Relaxed structures from a DFT study of MoCl5 adsorbed on θ-TaN(0001), with a full layer of NH in the places of the next N

They can include metastable forms and reference structures, such as a clean host or a free molecule. Learned potentials proposed many of the starting structures, and made any amorphous part.

A slab (Cl5H12MoN48Ta48, net moment 1.4 μB), relaxed in r2SCAN+rVV10 with the first 36 atoms held:
114
Lattice="10.1499 0 0 -5.0749 8.79 0 0 0 32" pbc="T T F"
Ta 0 0 5
Ta 5.075 0 5
Ta 2.537 1.465 5
Ta 7.612 1.465 5
Ta 0 2.93 5
Ta 5.075 2.93 5
Ta -2.537 4.395 5
Ta 2.537 4.395 5
Ta 0 5.86 5
Ta 5.075 5.86 5
Ta -2.537 7.325 5
Ta 2.537 7.325 5
N 3.383 0 6.44
N 8.458 0 6.44
N 0.846 1.465 6.44
N 5.921 1.465 6.44
N -1.692 2.93 6.44
N 3.383 2.93 6.44
N 0.846 4.395 6.44
N 5.921 4.395 6.44
N -1.692 5.86 6.44
N 3.383 5.86 6.44
N -4.229 7.325 6.44
N 0.846 7.325 6.44
Ta 0 0 7.88
Ta 5.075 0 7.88
Ta 2.537 1.465 7.88
Ta 7.612 1.465 7.88
Ta 0 2.93 7.88
Ta 5.075 2.93 7.88
Ta -2.537 4.395 7.88
Ta 2.537 4.395 7.88
Ta 0 5.86 7.88
Ta 5.075 5.86 7.88
Ta -2.537 7.325 7.88
Ta 2.537 7.325 7.88
N 3.383 -0.001 9.316
N 8.458 0 9.315
N 0.846 1.464 9.315
N 5.92 1.465 9.315
N -1.692 2.929 9.316
N 3.383 2.929 9.314
N 0.845 4.394 9.315
N 5.921 4.395 9.314
N -1.691 5.86 9.314
N 3.383 5.86 9.315
N -4.229 7.325 9.315
N 0.845 7.325 9.314
Ta 5.075 0.001 10.769
Ta 2.537 1.465 10.771
Ta 7.611 1.464 10.769
Ta 0 2.929 10.767
Ta 5.074 2.931 10.771
Ta 2.539 4.395 10.767
Ta 7.612 4.394 10.768
Ta 0.001 5.859 10.769
Ta 5.074 5.859 10.769
Ta -2.539 7.324 10.768
Ta 2.537 7.325 10.77
Ta 5.074 8.789 10.771
N 3.378 0.004 12.168
N 0.848 1.457 12.176
N 5.918 1.467 12.173
N -1.694 2.934 12.166
N 3.387 2.926 12.174
N 0.841 4.399 12.165
N 5.922 4.39 12.173
N -1.686 5.854 12.173
N 3.382 5.861 12.168
N -4.233 7.331 12.17
N 0.845 7.32 12.175
N 3.385 8.787 12.177
Ta 5.07 0.017 13.636
Ta 2.546 1.447 13.649
Ta 7.597 1.475 13.639
Ta -0.005 2.939 13.63
Ta 5.071 2.936 13.645
Ta -2.526 4.377 13.64
Ta 2.552 4.41 13.631
Ta 0.015 5.841 13.647
Ta 5.055 5.855 13.639
Ta -2.547 7.335 13.63
Ta 2.54 7.315 13.641
Ta 5.081 8.77 13.65
N -1.674 2.905 14.845
N 0.862 4.363 14.845
N -1.696 5.874 14.848
N 8.45 0.017 14.864
N 0.838 1.474 14.86
N 5.923 1.459 14.861
N 3.361 2.929 14.866
N 5.931 4.413 14.859
N 3.382 5.862 14.856
N -4.213 7.302 14.861
N 0.828 7.343 14.851
N -1.682 8.764 14.854
H 8.445 0.042 15.878
H 5.939 1.413 15.874
H 0.809 1.558 15.873
H -1.636 2.917 15.861
H 3.306 2.939 15.879
H 0.903 4.266 15.856
H 5.991 4.449 15.871
H 3.345 5.835 15.869
H -1.757 5.957 15.859
H -4.15 7.299 15.873
H 0.797 7.339 15.867
H -1.661 8.676 15.867
Cl 1.583 5.984 17.749
Cl -2.449 4.286 17.758
Cl 0.488 2.955 18.099
Cl -1.355 7.324 18.109
Mo -0.432 5.138 18.489
Cl -0.425 5.14 20.701

A slab (Cl5H12MoN48Ta48, net moment 5.8 μB), relaxed in r2SCAN+rVV10 with the first 36 atoms held:
114
Lattice="10.1499 0 0 -5.0749 8.79 0 0 0 32" pbc="T T F"
Ta 0 0 5
Ta 5.075 0 5
Ta 2.537 1.465 5
Ta 7.612 1.465 5
Ta 0 2.93 5
Ta 5.075 2.93 5
Ta -2.537 4.395 5
Ta 2.537 4.395 5
Ta 0 5.86 5
Ta 5.075 5.86 5
Ta -2.537 7.325 5
Ta 2.537 7.325 5
N 3.383 0 6.44
N 8.458 0 6.44
N 0.846 1.465 6.44
N 5.921 1.465 6.44
N -1.692 2.93 6.44
N 3.383 2.93 6.44
N 0.846 4.395 6.44
N 5.921 4.395 6.44
N -1.692 5.86 6.44
N 3.383 5.86 6.44
N -4.229 7.325 6.44
N 0.846 7.325 6.44
Ta 0 0 7.88
Ta 5.075 0 7.88
Ta 2.537 1.465 7.88
Ta 7.612 1.465 7.88
Ta 0 2.93 7.88
Ta 5.075 2.93 7.88
Ta -2.537 4.395 7.88
Ta 2.537 4.395 7.88
Ta 0 5.86 7.88
Ta 5.075 5.86 7.88
Ta -2.537 7.325 7.88
Ta 2.537 7.325 7.88
N 3.384 0 9.315
N 8.457 0 9.314
N 0.845 1.464 9.314
N 5.921 1.465 9.315
N -1.692 2.929 9.315
N 3.384 2.929 9.314
N 0.845 4.395 9.314
N 5.921 4.394 9.315
N -1.692 5.86 9.314
N 3.382 5.859 9.314
N -4.229 7.324 9.313
N 0.846 7.325 9.315
Ta 5.075 -0.001 10.767
Ta 2.535 1.465 10.768
Ta 7.613 1.464 10.771
Ta 0 2.928 10.769
Ta 5.074 2.929 10.771
Ta 2.535 4.392 10.771
Ta 7.612 4.394 10.768
Ta 0 5.859 10.769
Ta 5.073 5.859 10.768
Ta -2.538 7.325 10.769
Ta 2.539 7.323 10.769
Ta 5.073 8.787 10.77
N 8.46 -0.001 12.176
N 0.844 1.463 12.17
N 5.925 1.472 12.176
N 3.382 2.932 12.175
N 8.452 2.925 12.172
N 0.847 4.395 12.175
N 5.92 4.388 12.171
N -1.689 5.867 12.173
N 3.382 5.857 12.172
N -4.229 7.326 12.174
N 0.841 7.321 12.168
N -1.692 8.784 12.168
Ta 2.512 1.463 13.632
Ta 7.625 1.479 13.648
Ta 0.008 2.909 13.64
Ta 5.082 2.949 13.649
Ta 2.533 4.387 13.644
Ta 7.605 4.384 13.632
Ta 0.014 5.877 13.64
Ta 5.053 5.856 13.636
Ta -2.53 7.346 13.645
Ta 2.548 7.302 13.639
Ta -0.003 8.781 13.633
Ta 5.072 8.782 13.64
N 3.404 0.026 14.847
N -1.698 5.849 14.848
N 0.857 7.352 14.848
N 0.843 1.46 14.859
N 5.915 1.457 14.86
N 3.392 2.907 14.866
N -1.685 2.954 14.862
N 0.822 4.391 14.858
N 5.937 4.414 14.857
N 3.38 5.854 14.867
N 5.928 7.299 14.853
N 3.364 8.786 14.866
H 3.467 0.109 15.858
H 5.864 1.397 15.875
H 0.893 1.462 15.871
H 3.414 2.858 15.879
H -1.712 3.013 15.875
H 0.764 4.425 15.871
H 6.01 4.465 15.87
H -1.736 5.76 15.86
H 3.406 5.885 15.879
H -4.185 7.277 15.869
H 0.82 7.382 15.863
H 3.337 8.783 15.88
Cl 0.092 5.98 17.77
Cl -3.4 8.615 17.756
Cl 4.843 0.395 18.106
Cl -3.08 5.403 18.114
Mo -1.658 7.297 18.5
Cl -1.667 7.305 20.712

A slab (Cl5H12MoN48Ta48, net moment 5.3 μB), relaxed in r2SCAN+rVV10 with the first 36 atoms held:
114
Lattice="10.1499 0 0 -5.0749 8.79 0 0 0 32" pbc="T T F"
Ta 0 0 5
Ta 5.075 0 5
Ta 2.537 1.465 5
Ta 7.612 1.465 5
Ta 0 2.93 5
Ta 5.075 2.93 5
Ta -2.537 4.395 5
Ta 2.537 4.395 5
Ta 0 5.86 5
Ta 5.075 5.86 5
Ta -2.537 7.325 5
Ta 2.537 7.325 5
N 3.383 0 6.44
N 8.458 0 6.44
N 0.846 1.465 6.44
N 5.921 1.465 6.44
N -1.692 2.93 6.44
N 3.383 2.93 6.44
N 0.846 4.395 6.44
N 5.921 4.395 6.44
N -1.692 5.86 6.44
N 3.383 5.86 6.44
N -4.229 7.325 6.44
N 0.846 7.325 6.44
Ta 0 0 7.88
Ta 5.075 0 7.88
Ta 2.537 1.465 7.88
Ta 7.612 1.465 7.88
Ta 0 2.93 7.88
Ta 5.075 2.93 7.88
Ta -2.537 4.395 7.88
Ta 2.537 4.395 7.88
Ta 0 5.86 7.88
Ta 5.075 5.86 7.88
Ta -2.537 7.325 7.88
Ta 2.537 7.325 7.88
N 3.383 0 9.314
N 8.458 -0.001 9.314
N 0.846 1.465 9.315
N 5.92 1.465 9.314
N -1.692 2.929 9.315
N 3.383 2.93 9.314
N 0.846 4.394 9.315
N 5.92 4.394 9.315
N -1.692 5.859 9.314
N 3.383 5.859 9.315
N -4.229 7.325 9.314
N 0.846 7.324 9.315
Ta 2.537 1.464 10.767
Ta 7.611 1.462 10.771
Ta -0.002 2.929 10.77
Ta 5.074 2.929 10.77
Ta 2.536 4.394 10.772
Ta 7.612 4.393 10.769
Ta -0.001 5.858 10.77
Ta 5.074 5.859 10.767
Ta -2.537 7.324 10.769
Ta 2.536 7.324 10.769
Ta 0.001 8.789 10.767
Ta 5.074 8.789 10.768
N 8.457 0.002 12.175
N 0.844 1.461 12.168
N 5.924 1.467 12.175
N 3.385 2.937 12.175
N 8.455 2.926 12.174
N 0.845 4.395 12.179
N 5.916 4.391 12.17
N -1.692 5.863 12.175
N 3.381 5.853 12.172
N -4.224 7.329 12.174
N 0.845 7.322 12.169
N -1.696 8.785 12.167
Ta 0.009 0.017 13.638
Ta 2.534 1.455 13.63
Ta 7.608 1.459 13.645
Ta -0.018 2.913 13.641
Ta 5.084 2.946 13.648
Ta 2.542 4.412 13.649
Ta 7.604 4.378 13.636
Ta 5.066 5.848 13.63
Ta 0.003 5.868 13.641
Ta -2.522 7.343 13.645
Ta 2.517 7.323 13.64
Ta 0.013 8.772 13.631
N 3.397 0.028 14.848
N 0.866 1.486 14.846
N 5.915 7.309 14.847
N 5.898 1.464 14.868
N -1.689 2.938 14.863
N 3.375 2.919 14.861
N 0.838 4.378 14.866
N 5.928 4.416 14.857
N -1.711 5.84 14.852
N 3.398 5.878 14.863
N 0.844 7.324 14.858
N 3.394 8.771 14.86
H 3.44 0.126 15.859
H 0.909 1.479 15.862
H 5.844 1.458 15.881
H 3.352 2.843 15.875
H -1.672 2.993 15.875
H 0.833 4.359 15.88
H 5.948 4.504 15.87
H -1.738 5.848 15.868
H 3.464 5.888 15.875
H 5.857 7.233 15.859
H 0.809 7.358 15.871
H 3.449 8.739 15.872
Cl 0.095 0.107 17.764
Cl -0.95 7.191 17.755
Cl 3.032 1.43 18.104
Cl 6.258 5.86 18.107
Mo -2.965 8.04 18.494
Cl -2.956 8.036 20.706

A slab (Cl5H12MoN48Ta48, net moment 5.7 μB), relaxed in r2SCAN+rVV10 with the first 36 atoms held:
114
Lattice="10.1499 0 0 -5.0749 8.79 0 0 0 32" pbc="T T F"
Ta 0 0 5
Ta 5.075 0 5
Ta 2.537 1.465 5
Ta 7.612 1.465 5
Ta 0 2.93 5
Ta 5.075 2.93 5
Ta -2.537 4.395 5
Ta 2.537 4.395 5
Ta 0 5.86 5
Ta 5.075 5.86 5
Ta -2.537 7.325 5
Ta 2.537 7.325 5
N 3.383 0 6.44
N 8.458 0 6.44
N 0.846 1.465 6.44
N 5.921 1.465 6.44
N -1.692 2.93 6.44
N 3.383 2.93 6.44
N 0.846 4.395 6.44
N 5.921 4.395 6.44
N -1.692 5.86 6.44
N 3.383 5.86 6.44
N -4.229 7.325 6.44
N 0.846 7.325 6.44
Ta 0 0 7.88
Ta 5.075 0 7.88
Ta 2.537 1.465 7.88
Ta 7.612 1.465 7.88
Ta 0 2.93 7.88
Ta 5.075 2.93 7.88
Ta -2.537 4.395 7.88
Ta 2.537 4.395 7.88
Ta 0 5.86 7.88
Ta 5.075 5.86 7.88
Ta -2.537 7.325 7.88
Ta 2.537 7.325 7.88
N 0.844 1.461 9.307
N 5.923 1.468 9.303
N -1.698 2.941 9.326
N 3.38 2.933 9.307
N 0.839 4.396 9.306
N 5.934 4.395 9.326
N -1.698 5.848 9.331
N 3.381 5.856 9.307
N -4.225 7.32 9.306
N 0.842 7.327 9.311
N -1.688 8.788 9.31
N 3.387 8.789 9.307
Ta 5.082 0.012 10.759
Ta 2.536 1.464 10.756
Ta 7.624 1.462 10.756
Ta -0.004 2.92 10.76
Ta 5.066 2.939 10.756
Ta 2.521 4.395 10.756
Ta -0.005 5.869 10.77
Ta 5.068 5.852 10.76
Ta -2.527 7.325 10.77
Ta 2.538 7.323 10.756
Ta -5.067 8.776 10.756
Ta -2.538 4.395 10.895
N 8.506 2.842 12.141
N 5.821 4.393 12.141
N 3.391 0.003 12.167
N 0.841 1.461 12.162
N 5.934 1.487 12.171
N 3.376 2.935 12.158
N 0.818 4.397 12.177
N -1.643 5.945 12.171
N 3.382 5.855 12.162
N -4.214 7.302 12.177
N 0.844 7.333 12.167
N 3.391 8.786 12.158
Ta 5.096 0.037 13.616
Ta 7.664 1.449 13.607
Ta 2.535 1.471 13.605
Ta -0.016 2.877 13.616
Ta 5.035 2.967 13.607
Ta 2.502 4.397 13.611
Ta 5.037 5.82 13.615
Ta -0.005 5.931 13.642
Ta 2.544 7.326 13.605
Ta -2.473 7.356 13.642
Ta -5.056 8.761 13.611
N 3.405 0.049 14.845
N 0.849 1.448 14.838
N 5.975 1.56 14.81
N 3.358 2.937 14.829
N 0.742 4.397 14.809
N 3.367 5.854 14.838
N -4.176 7.236 14.809
N 0.877 7.369 14.845
N 3.402 8.772 14.829
N 8.486 2.846 15
N 5.833 4.377 15
N -1.57 6.071 15.158
H 8.395 0.034 15.84
H 0.855 1.521 15.849
H 6.001 1.605 15.827
H 8.706 2.297 15.848
H 3.444 2.891 15.84
H 5.248 4.295 15.847
Ta -2.509 4.444 15.825
H 0.668 4.374 15.821
H 3.427 5.897 15.849
H 5.992 7.161 15.821
H 3.354 0.066 15.857
H -1.227 6.663 15.913
H 0.918 7.333 15.857
Cl -0.73 4.25 17.674
Cl 6.574 5.883 17.674
Cl 7.75 1.279 17.999
Cl 4.858 2.933 17.994
Mo 7.1 3.501 18.336
Cl 7.57 4.322 20.412

A slab (H12N48Ta48, net moment 3.2 μB), relaxed in r2SCAN+rVV10 with the first 36 atoms held:
108
Lattice="10.1499 0 0 -5.0749 8.79 0 0 0 28" pbc="T T F"
Ta 0 0 5
Ta 5.075 0 5
Ta 2.537 1.465 5
Ta 7.612 1.465 5
Ta 0 2.93 5
Ta 5.075 2.93 5
Ta -2.537 4.395 5
Ta 2.537 4.395 5
Ta 0 5.86 5
Ta 5.075 5.86 5
Ta -2.537 7.325 5
Ta 2.537 7.325 5
N 3.383 0 6.44
N 8.458 0 6.44
N 0.846 1.465 6.44
N 5.921 1.465 6.44
N -1.692 2.93 6.44
N 3.383 2.93 6.44
N 0.846 4.395 6.44
N 5.921 4.395 6.44
N -1.692 5.86 6.44
N 3.383 5.86 6.44
N -4.229 7.325 6.44
N 0.846 7.325 6.44
Ta 0 0 7.88
Ta 5.075 0 7.88
Ta 2.537 1.465 7.88
Ta 7.612 1.465 7.88
Ta 0 2.93 7.88
Ta 5.075 2.93 7.88
Ta -2.537 4.395 7.88
Ta 2.537 4.395 7.88
Ta 0 5.86 7.88
Ta 5.075 5.86 7.88
Ta -2.537 7.325 7.88
Ta 2.537 7.325 7.88
N 3.383 0 9.314
N 8.458 0 9.313
N 0.845 1.464 9.315
N 5.92 1.464 9.314
N -1.692 2.929 9.314
N 3.383 2.93 9.313
N 0.846 4.395 9.313
N 5.92 4.395 9.315
N -1.692 5.86 9.314
N 3.383 5.86 9.313
N -4.229 7.324 9.313
N 0.846 7.324 9.315
Ta 5.074 -0.001 10.77
Ta 2.537 1.464 10.77
Ta 7.612 1.464 10.77
Ta -0.001 2.929 10.77
Ta 5.074 2.929 10.77
Ta -2.538 4.394 10.77
Ta 2.537 4.395 10.77
Ta -0.001 5.859 10.77
Ta 5.074 5.859 10.769
Ta -2.538 7.324 10.77
Ta 2.537 7.324 10.769
Ta 5.074 8.789 10.769
N 8.456 0.003 12.175
N 0.844 1.462 12.173
N 5.923 1.464 12.176
N 3.382 2.933 12.176
N 8.456 2.925 12.176
N 0.849 4.395 12.176
N 5.92 4.395 12.173
N -1.695 5.862 12.176
N 3.38 5.855 12.175
N -4.226 7.324 12.175
N 0.846 7.324 12.173
N -1.694 8.786 12.176
Ta 0.007 0.013 13.637
Ta 2.524 1.464 13.637
Ta 7.612 1.462 13.64
Ta 0.005 2.918 13.637
Ta 5.082 2.94 13.638
Ta 2.538 4.397 13.64
Ta 7.599 4.392 13.637
Ta 5.082 5.845 13.636
Ta 0.005 5.87 13.637
Ta -2.54 7.324 13.64
Ta 2.521 7.323 13.636
Ta 0.004 8.777 13.637
N 3.388 0.01 14.87
N 0.847 1.467 14.871
N 5.91 1.464 14.87
N -1.686 2.939 14.869
N 3.388 2.921 14.869
N 0.836 4.394 14.869
N 5.921 4.395 14.871
N -1.687 5.851 14.87
N 3.39 5.873 14.868
N 0.845 7.325 14.87
N 5.907 7.325 14.87
N 3.39 8.778 14.869
H 3.398 0.034 15.882
H 0.844 1.465 15.882
H 5.892 1.465 15.882
H 3.399 2.908 15.882
H -1.669 2.958 15.881
H 0.824 4.401 15.881
H 5.92 4.407 15.882
H -1.679 5.839 15.882
H 3.401 5.895 15.88
H 0.856 7.33 15.881
H 5.888 7.327 15.882
H 3.403 8.765 15.881

A slab (Cl5H12MoN48Ta48, net moment 1.7 μB), relaxed in rev-vdW-DF2 with the first 36 atoms held:
114
Lattice="10.1844 0 0 -5.0922 8.8199 0 0 0 32.1088" pbc="T T F"
Ta 0 0 5.017
Ta 5.092 0 5.017
Ta 2.546 1.47 5.017
Ta 7.638 1.47 5.017
Ta 0 2.94 5.017
Ta 5.092 2.94 5.017
Ta -2.546 4.41 5.017
Ta 2.546 4.41 5.017
Ta 0 5.88 5.017
Ta 5.092 5.88 5.017
Ta -2.546 7.35 5.017
Ta 2.546 7.35 5.017
N 3.394 0 6.462
N 8.487 0 6.462
N 0.849 1.47 6.462
N 5.941 1.47 6.462
N -1.698 2.94 6.462
N 3.395 2.94 6.462
N 0.849 4.41 6.462
N 5.941 4.41 6.462
N -1.698 5.88 6.462
N 3.394 5.88 6.462
N -4.243 7.35 6.462
N 0.849 7.35 6.462
Ta 0 0 7.907
Ta 5.092 0 7.907
Ta 2.546 1.47 7.907
Ta 7.638 1.47 7.907
Ta 0 2.94 7.907
Ta 5.092 2.94 7.907
Ta -2.546 4.41 7.907
Ta 2.546 4.41 7.907
Ta 0 5.88 7.907
Ta 5.092 5.88 7.907
Ta -2.546 7.35 7.907
Ta 2.546 7.35 7.907
N 3.395 0 9.344
N 8.487 0 9.345
N 0.848 1.47 9.345
N 5.941 1.471 9.345
N -1.697 2.939 9.345
N 3.395 2.94 9.345
N 0.849 4.409 9.345
N 5.941 4.41 9.345
N -1.697 5.88 9.344
N 3.394 5.879 9.345
N -4.244 7.35 9.345
N 0.849 7.35 9.344
Ta 5.092 -0.001 10.804
Ta 2.545 1.47 10.805
Ta 7.638 1.469 10.808
Ta -0.001 2.939 10.807
Ta 5.091 2.939 10.807
Ta 2.546 4.409 10.808
Ta 7.638 4.409 10.805
Ta 0 5.879 10.805
Ta 5.091 5.879 10.806
Ta -2.546 7.349 10.805
Ta 2.546 7.349 10.806
Ta 5.092 8.819 10.807
N 3.395 0 12.211
N 8.487 0 12.216
N 0.848 1.47 12.214
N 5.941 1.471 12.214
N -1.698 2.939 12.214
N 3.396 2.941 12.216
N 0.848 4.41 12.215
N 5.94 4.41 12.213
N -1.698 5.88 12.212
N 3.395 5.879 12.215
N -4.242 7.349 12.214
N 0.849 7.35 12.21
Ta 5.094 0 13.675
Ta 2.544 1.471 13.678
Ta 7.637 1.469 13.689
Ta -0.002 2.938 13.685
Ta 5.093 2.94 13.689
Ta 2.544 4.408 13.688
Ta 7.637 4.408 13.675
Ta 0.001 5.88 13.679
Ta 5.091 5.878 13.682
Ta 2.547 7.348 13.683
Ta -2.544 7.351 13.684
Ta 5.092 8.818 13.684
N 3.4 0.008 14.903
N 8.488 -0.001 14.92
N 0.851 1.471 14.913
N 5.939 1.47 14.916
N -1.697 2.946 14.918
N 3.396 2.937 14.92
N 0.846 4.409 14.914
N 5.944 4.414 14.914
N -1.698 5.877 14.905
N 3.395 5.881 14.918
N 5.94 7.346 14.907
N 0.852 7.357 14.902
H 3.425 0.072 15.925
H 5.902 1.429 15.94
H 0.881 1.457 15.936
H 3.404 2.916 15.943
H -1.712 2.979 15.941
H 0.813 4.442 15.936
H 5.988 4.45 15.937
H -1.721 5.806 15.927
H 3.405 5.891 15.941
H -4.217 7.353 15.932
H 0.831 7.359 15.927
H 3.395 8.817 15.942
Cl 0.166 6.028 17.91
Cl -3.409 8.541 17.904
Cl 4.815 0.381 18.26
Cl -2.966 5.363 18.261
Mo -1.623 7.283 18.664
Cl -1.634 7.287 20.88

A slab (Cl5H12MoN48Ta48, net moment 1.7 μB), relaxed in vdW-DF2 with the first 36 atoms held:
114
Lattice="10.427 0 0 -5.2135 9.03 0 0 0 32.8736" pbc="T T F"
Ta 0 0 5.137
Ta 5.214 0 5.137
Ta 2.606 1.505 5.137
Ta 7.82 1.505 5.137
Ta 0 3.01 5.137
Ta 5.214 3.01 5.137
Ta -2.606 4.515 5.137
Ta 2.606 4.515 5.137
Ta 0 6.02 5.137
Ta 5.213 6.02 5.137
Ta -2.606 7.525 5.137
Ta 2.606 7.525 5.137
N 3.475 0 6.616
N 8.689 0 6.616
N 0.869 1.505 6.616
N 6.083 1.505 6.616
N -1.738 3.01 6.616
N 3.475 3.01 6.616
N 0.869 4.515 6.616
N 6.083 4.515 6.616
N -1.738 6.02 6.616
N 3.475 6.02 6.616
N -4.345 7.525 6.616
N 0.869 7.525 6.616
Ta 0 0 8.095
Ta 5.214 0 8.095
Ta 2.606 1.505 8.095
Ta 7.82 1.505 8.095
Ta 0 3.01 8.095
Ta 5.214 3.01 8.095
Ta -2.606 4.515 8.095
Ta 2.606 4.515 8.095
Ta 0 6.02 8.095
Ta 5.213 6.02 8.095
Ta -2.606 7.525 8.095
Ta 2.606 7.525 8.095
N 3.475 0 9.566
N 8.689 0 9.567
N 0.868 1.505 9.566
N 6.082 1.505 9.566
N -1.738 3.009 9.566
N 3.475 3.01 9.567
N 0.869 4.514 9.567
N 6.082 4.514 9.566
N -1.738 6.019 9.566
N 3.475 6.019 9.567
N -4.345 7.524 9.566
N 0.869 7.524 9.566
Ta 5.213 -0.001 11.062
Ta 2.605 1.505 11.063
Ta 7.82 1.504 11.066
Ta -0.001 3.009 11.066
Ta 5.213 3.009 11.066
Ta 2.606 4.514 11.066
Ta 7.819 4.514 11.063
Ta 0 6.019 11.063
Ta 5.213 6.019 11.065
Ta -2.607 7.525 11.063
Ta 2.607 7.524 11.065
Ta 5.213 9.029 11.065
N 3.475 0 12.501
N 8.688 -0.001 12.507
N 0.867 1.504 12.504
N 6.082 1.505 12.506
N 3.476 3.01 12.507
N 8.688 3.008 12.506
N 0.868 4.514 12.506
N 6.081 4.514 12.504
N -1.739 6.02 12.502
N 3.475 6.018 12.507
N -4.344 7.524 12.505
N 0.869 7.524 12.501
Ta 2.602 1.506 14.006
Ta 7.818 1.503 14.019
Ta -0.003 3.008 14.015
Ta 5.214 3.01 14.019
Ta 2.604 4.512 14.018
Ta 7.817 4.512 14.004
Ta 0 6.021 14.006
Ta 5.212 6.017 14.011
Ta -2.605 7.527 14.012
Ta 2.608 7.522 14.012
Ta 0.002 9.028 14.003
Ta 5.213 9.028 14.012
N 3.482 0.009 15.237
N 0.87 1.506 15.248
N -1.74 6.015 15.238
N 0.872 7.531 15.238
N 6.081 7.52 15.243
N 6.079 1.504 15.254
N -1.738 3.015 15.255
N 3.477 3.005 15.257
N 0.865 4.515 15.252
N 6.086 4.519 15.251
N 3.476 6.021 15.256
N 3.476 9.029 15.257
H 3.506 0.074 16.253
H 0.897 1.49 16.266
H 6.042 1.468 16.273
H -1.753 3.044 16.273
H 3.485 2.982 16.275
H 0.837 4.543 16.269
H 6.124 4.551 16.27
H -1.754 5.954 16.254
H 3.487 6.028 16.274
H -4.33 7.524 16.262
H 0.853 7.532 16.257
H 3.477 9.026 16.275
Cl 0.059 6.22 18.312
Cl -3.545 8.827 18.3
Cl 4.878 0.447 18.682
Cl -3.154 5.569 18.681
Mo -1.745 7.524 19.099
Cl -1.755 7.53 21.358
